Simulation summary

Within HSE06 hybrid DFT, A15 Fe (#223) is found to have a lowest zone-center optical phonon frequency (negative if imaginary) of -81.74 1/cm.